First-principles data

[r2SCAN+rVV10] W (110), bare, reaction Hf(NMe2)4 → C8H23HfN4* + H* (by C-H scission; Hf(NMe2)4 = tetrakis(dimethylamido)hafnium) at a full inhibitor layer of (dimethylamino)dimethyl(octyl)silane (bound by SiMe2(nOct)(NMe2) → SiC11H26N* + CH3*; 1.3 per nm²), less one molecule per cell,, supercell area of 1.48 nm²: reacting C-H distance at the transition state = 1.54 Å, reacting H-W distance at the transition state = 2.16 Å, reacting C-W distance at the transition state = 2.52 Å
[r2SCAN+rVV10] Mo (110), bare, reaction Ta(NtBu)(NMe2)3 → C10H26N4Ta* + H* (by C-H scission; Ta(NtBu)(NMe2)3 = (tert-butylimido)tris(dimethylamido)tantalum) at a full inhibitor layer of aniline (bound by aniline → C6H6N* + ½ H2; 2.6 per nm²), supercell area of 1.54 nm² (remark: an unconfirmed saddle): reacting C-H distance at the transition state = 2.07 Å, reacting H-Mo distance at the transition state = 1.93 Å, reacting C-Mo distance at the transition state = 3.97 Å
[r2SCAN+rVV10] Ru (0001), bare, reaction SiH2(NEt2)2 → C8H21N2Si* + H* (by C-H scission; SiH2(NEt2)2 = bis(diethylamino)silane) at a full inhibitor layer of butanethiol (bound by BuSH → C4H9S* + ½ H2; 5.7 per nm²), less one molecule per cell,, supercell area of 1.57 nm² (remark: an unconfirmed saddle): reacting C-H distance at the transition state = 1.59 Å, reacting H-Ru distance at the transition state = 1.71 Å, reacting C-Ru distance at the transition state = 2.31 Å
[r2SCAN+rVV10] Cu (111), bare, reaction Ru(EtCp)2 → C14H17Ru* + H* (by C-H scission; Ru(EtCp)2 = bis(ethylcyclopentadienyl)ruthenium) at a full inhibitor layer of 1,2-ethanedithiol (bound by ethanedithiol → C2H5S2* + ½ H2; 6.1 per nm²), less one molecule per cell,, supercell area of 1.48 nm² (remark: the inhibitors move aside, over an unknown barrier; the reference layer relaxed to a lower form): reacting C-H distance at the transition state = 1.86 Å, reacting H-Cu distance at the transition state = 1.62 Å, reacting C-Cu distance at the transition state = 2.25 Å
[r2SCAN+rVV10] bare TiN(100), reaction AlHMe2 → C2H6Al* + H* (by C-H scission, on the surface's metal atoms; AlHMe2 = hydridodimethylaluminium) at a full inhibitor layer of aniline (bound by aniline → C6H6N* + ½ H2; 4.5 per nm²), less one molecule per cell,, 1.78 nm² cell: reacting C-H distance at the transition state = 1.71 Å, reacting H-Ti distance at the transition state = 1.79 Å, reacting C-Ti distance at the transition state = 2.15 Å